antimony-doped HfO2 in the polar Pca2_1 phase, Sb on 18.8% of cation sites with compensating V_O on 4.69% of O sites (fully relaxed, one Hf26Sb6O61 SQS, uniform shift-across (SA) switching path through Pbcm, O passing through the cation planes) was studied in r2SCAN+rVV10 (remark: this method missed its lab check; real films switch at far lower fields), where its intrinsic coercive field from the path's steepest slope (forward) equals 17.5 MV/cm and its intrinsic coercive field from the path's steepest slope (backward) equals 13.2 MV/cm.
lead-doped ZrO2 in the polar Pca2_1 phase, Pb on 3.12% of cation sites with compensating V_O on 1.56% of O sites (zero external stress, one special quasi-random Zr31PbO63 cell, domain-wall-free switching with interchange of the spacer and polar layers) was studied in r2SCAN meta-GGA (remark: the same calculation in r2SCAN+rVV10 missed its lab check; real films switch at far lower fields), where its intrinsic coercive field from the path's steepest slope (forward) equals 9.0 MV/cm and its intrinsic coercive field from the path's steepest slope (backward) equals 7.1 MV/cm.